DFT results

Ti<sub>5</sub>Ta<sub>2</sub>FeCo<sub>2</sub> (P4/mbm) | r2SCAN meta-GGA | average partial charge on titanium by Bader partitioning: 1.14 e | average partial charge on tantalum by Bader partitioning: -0.20 e | average partial charge on iron by Bader partitioning: -1.70 e | average partial charge on cobalt by Bader partitioning: -1.81 e
TiSn<sub>2</sub>Se<sub>6</sub> (C2/m) | r2SCAN+rVV10 | average partial charge on titanium by Bader partitioning: 1.77 e | average partial charge on tin by Bader partitioning: 1.38 e | average partial charge on selenium by Bader partitioning: -0.76 e
LaPt<sub>2</sub>Au<sub>4</sub> (I4/mmm) | r2SCAN meta-GGA | average partial charge on lanthanum by Bader partitioning: 1.78 e | average partial charge on platinum by Bader partitioning: -0.25 e | average partial charge on gold by Bader partitioning: -0.32 e
Fr<sub>2</sub>NaVCl<sub>6</sub> (Fm-3m) | r2SCAN+U+rVV10 | average partial charge on francium by Bader partitioning: 0.88 e | average partial charge on sodium by Bader partitioning: 0.89 e | average partial charge on vanadium by Bader partitioning: 1.81 e | average partial charge on chlorine by Bader partitioning: -0.74 e
La<sub>6</sub>SnSe<sub>3</sub>S<sub>2</sub> (C2/m) | r2SCAN+rVV10 | average partial charge on lanthanum by Bader partitioning: 1.55 e | average partial charge on tin by Bader partitioning: -1.75 e | average partial charge on selenium by Bader partitioning: -1.47 e | average partial charge on sulfur by Bader partitioning: -1.58 e
NH<sub>4</sub>SbF<sub>6</sub> (C2/c) | r2SCAN+rVV10 | average partial charge on nitrogen by Bader partitioning: -1.13 e | average partial charge on hydrogen by Bader partitioning: 0.51 e | average partial charge on antimony by Bader partitioning: 3.39 e | average partial charge on fluorine by Bader partitioning: -0.72 e
LaIr2Zn9 (I41/amd) | r2SCAN meta-GGA | average partial charge on lanthanum by Bader partitioning: 1.52 e | average partial charge on iridium by Bader partitioning: -1.25 e | average partial charge on zinc by Bader partitioning: 0.11 e
LaAu<sub>4</sub>Sn<sub>6</sub> (I-42m) | r2SCAN meta-GGA | average partial charge on lanthanum by Bader partitioning: 1.67 e | average partial charge on gold by Bader partitioning: -1.02 e | average partial charge on tin by Bader partitioning: 0.40 e
Rb<sub>2</sub>NiCl<sub>7</sub> (C2/c) | r2SCAN+U+rVV10 | average partial charge on rubidium by Bader partitioning: 0.88 e | average partial charge on nickel by Bader partitioning: 1.15 e | average partial charge on chlorine by Bader partitioning: -0.42 e
K<sub>2</sub>ClF<sub>6</sub> (C2/m) | r2SCAN meta-GGA | average partial charge on potassium by Bader partitioning: 0.91 e | average partial charge on chlorine by Bader partitioning: 1.48 e | average partial charge on fluorine by Bader partitioning: -0.55 e
WO<sub>3</sub> (Im-3) | r2SCAN meta-GGA | average partial charge on tungsten by Bader partitioning: 3.25 e | average partial charge on oxygen by Bader partitioning: -1.08 e
Cu<sub>2</sub>TaF<sub>8</sub> (P-3m1) | r2SCAN+U | average partial charge on copper by Bader partitioning: 1.17 e | average partial charge on tantalum by Bader partitioning: 3.28 e | average partial charge on fluorine by Bader partitioning: -0.70 e
Zr<sub>2</sub>Pd<sub>3</sub>Ga<sub>4</sub> (Cmce) | r2SCAN meta-GGA | average partial charge on zirconium by Bader partitioning: 1.47 e | average partial charge on palladium by Bader partitioning: -0.93 e | average partial charge on gallium by Bader partitioning: -0.04 e
Ag<sub>2</sub>MnHCl<sub>6</sub> (Pnnm) | r2SCAN+U | average partial charge on silver by Bader partitioning: 0.69 e | average partial charge on manganese by Bader partitioning: 1.55 e | average partial charge on hydrogen by Bader partitioning: 0.43 e | average partial charge on chlorine by Bader partitioning: -0.56 e
RbYHgCl<sub>6</sub> (P-31c) | r2SCAN+rVV10 | average partial charge on rubidium by Bader partitioning: 0.89 e | average partial charge on yttrium by Bader partitioning: 2.19 e | average partial charge on mercury by Bader partitioning: 0.98 e | average partial charge on chlorine by Bader partitioning: -0.68 e
BaSr<sub>3</sub>Ag (P2<sub>1</sub>/m) | r2SCAN meta-GGA | average partial charge on barium by Bader partitioning: 0.65 e | average partial charge on strontium by Bader partitioning: 0.56 e | average partial charge on silver by Bader partitioning: -2.34 e
Cr2ZrSe4 (C2/m) | r2SCAN meta-GGA | average partial charge on chromium by Bader partitioning: 1.17 e | average partial charge on zirconium by Bader partitioning: 1.80 e | average partial charge on selenium by Bader partitioning: -1.03 e
La2CuGaS5 (Cmc21) | r2SCAN meta-GGA | average partial charge on lanthanum by Bader partitioning: 1.91 e | average partial charge on copper by Bader partitioning: 0.48 e | average partial charge on gallium by Bader partitioning: 1.31 e | average partial charge on sulfur by Bader partitioning: -1.12 e
BaPtCuAl (R3m) | r2SCAN meta-GGA | average partial charge on barium by Bader partitioning: 1.25 e | average partial charge on platinum by Bader partitioning: -2.31 e | average partial charge on copper by Bader partitioning: -0.54 e | average partial charge on aluminum by Bader partitioning: 1.59 e
C18H12FNO3 (P-1) | r2SCAN+rVV10 | average partial charge on carbon by Bader partitioning: 0.24 e | average partial charge on hydrogen by Bader partitioning: 0.08 e | average partial charge on oxygen by Bader partitioning: -1.15 e | average partial charge on nitrogen by Bader partitioning: -1.19 e | average partial charge on fluorine by Bader partitioning: -0.70 e
CaLa<sub>5</sub>Mg<sub>6</sub> (Cmmm) | r2SCAN meta-GGA | average partial charge on calcium by Bader partitioning: 1.21 e | average partial charge on lanthanum by Bader partitioning: 0.63 e | average partial charge on magnesium by Bader partitioning: -0.73 e
Zr2RuSi2 (C2/m) | r2SCAN meta-GGA | average partial charge on zirconium by Bader partitioning: 1.48 e | average partial charge on ruthenium by Bader partitioning: -1.37 e | average partial charge on silicon by Bader partitioning: -0.79 e
Eu<sub>3</sub>NpO<sub>7</sub> (P-1) | r2SCAN meta-GGA | average partial charge on europium by Bader partitioning: 1.96 e | average partial charge on neptunium by Bader partitioning: 2.77 e | average partial charge on oxygen by Bader partitioning: -1.23 e
BaLaPd<sub>2</sub>Sn<sub>4</sub> (Amm2) | r2SCAN meta-GGA | average partial charge on barium by Bader partitioning: 1.25 e | average partial charge on lanthanum by Bader partitioning: 1.55 e | average partial charge on palladium by Bader partitioning: -0.95 e | average partial charge on tin by Bader partitioning: -0.22 e
RaPa(PO4)2 (C2/c) | r2SCAN meta-GGA | average partial charge on radium by Bader partitioning: 1.76 e | average partial charge on protactinium by Bader partitioning: 2.82 e | average partial charge on phosphorus by Bader partitioning: 3.87 e | average partial charge on oxygen by Bader partitioning: -1.54 e
Tl<sub>2</sub>Pb<sub>2</sub>NpO<sub>6</sub> (C2/m) | r2SCAN+U | average partial charge on thallium by Bader partitioning: 0.73 e | average partial charge on lead by Bader partitioning: 1.33 e | average partial charge on neptunium by Bader partitioning: 2.75 e | average partial charge on oxygen by Bader partitioning: -1.15 e
Na<sub>6</sub>O(SeO<sub>4</sub>)<sub>2</sub> (Fm-3m) | r2SCAN meta-GGA | average partial charge on sodium by Bader partitioning: 0.88 e | average partial charge on selenium by Bader partitioning: 2.96 e | average partial charge on oxygen by Bader partitioning: -1.24 e
CaLa2Mg3 (P4/mmm) | r2SCAN meta-GGA | average partial charge on calcium by Bader partitioning: 1.21 e | average partial charge on lanthanum by Bader partitioning: 0.64 e | average partial charge on magnesium by Bader partitioning: -0.83 e
C<sub>8</sub>H<sub>8</sub>CdN<sub>4</sub>S<sub>2</sub> (C2/c) | r2SCAN+rVV10 | average partial charge on cadmium by Bader partitioning: 1.24 e | average partial charge on carbon by Bader partitioning: 0.22 e | average partial charge on nitrogen by Bader partitioning: -1.31 e | average partial charge on hydrogen by Bader partitioning: 0.25 e | average partial charge on sulfur by Bader partitioning: 0.13 e
MnNi<sub>4</sub>Ga (C2/m) | r2SCAN meta-GGA | average partial charge on manganese by Bader partitioning: 0.64 e | average partial charge on nickel by Bader partitioning: -0.24 e | average partial charge on gallium by Bader partitioning: 0.30 e
Pt<sub>3</sub>InGa<sub>2</sub> (P2<sub>1</sub>/m) | r2SCAN meta-GGA | average partial charge on platinum by Bader partitioning: -0.82 e | average partial charge on indium by Bader partitioning: 0.90 e | average partial charge on gallium by Bader partitioning: 0.78 e
Ni<sub>3</sub>As (Cmcm) | r2SCAN meta-GGA | average partial charge on nickel by Bader partitioning: 0.08 e | average partial charge on arsenic by Bader partitioning: -0.25 e